{"formula": "amorphous SiOₓ with x = 1.5 (modelled as Si44O66)", "case": "one He atom, at one cell's bottleneck, in a ring of 10 Si and 9 O atoms, centred 2.55 Å from the nearest atom of the undisturbed glass, closest contact He to O 2.58 Å", "xc": "PBE0-D3(BJ) on r²SCAN+rVV10 geometries", "remark": "not checked against measurements; the glass is a bond-switching model", "permeation energy barrier ΔE_perm (top of the easiest pathway through the glass, with the free gas as zero) [eV]": 0.02, "bottleneck energy of the easiest diffusion path through the glass, relative to the most stable site [eV]": 0.06}